{"formula": "La2STeH2", "sg": "P-3m1", "xc": "DFT-r2SCAN", "E_form [eV atom⁻¹]": -1.7}